Task: estimate the optB88-vdW//rev-vdW-DF2 result for conversion of the ring substituent C(CH2)2 to C(CH)(CH2) in adsorbed cyclo[C(C(CH2)2)CCHC(CH3)CHCH] by O*, with formation of OH*, on Ru(10-15) (remark: not checked against measurements).
Answer: reaction energy E_rxn, non-interacting separate adsorbates 0.02 eV

Task: estimate the r2SCAN+rVV10 result for a 3-layer stack of GaSe in AbbA BccB AbbA stacking (stacking written from the bottom layer up, anion sites capitalized).
Answer: cell parameter a (kept at the isolated-layer value) 3.751 Å

Q: What does LC-ωPBE-D3(BJ)/SMD//B3LYP-D4 with no outer waters give for the aqueous speciation reaction [BF2(OH)(H2O)] + HF = [BF3(H2O)] + H2O (remark: not checked against measurements, and ωB97M-V/SMD's mean absolute error on binding constants is 8.1 log units)?
A: The decimal logarithm of the equilibrium constant K at 25 °C is 5.3.

Q: What does r2SCAN+rVV10 give for B on the Ga site at the 180° domain boundary on the (10-10) plane in wurtzite GaN (IDB* zigzag inversion boundary, net charge 0 on the defect, defect density on the wall 1 per 99 Å²)?
A: The shortest bond distance around B at the energetically preferred domain-wall site is 1.65 Å, the AIM charge of B (Bader partitioning) at its optimal site at the domain wall is 2.20 e, the d_min(B) in the preferred domain is 1.65 Å and the q_Bader(B) in the preferred domain is 2.19 e.